Within DFT (PBE), CuMnSb [#119] ((100)-plane biaxial strain: +1%) is found to have a c-axis length of 6.114 Å, a crystallographic density Dx of 6.984 g/cm³, a mean nearest-neighbour (NN) spacing of 2.640 Å, a shortest Cu–neighbor distance in the first coordination shell of 2.639 Å, a largest Cu–ligand distance in the first coordination shell of 2.655 Å and a (100) out-of-plane strain of -0.826 %.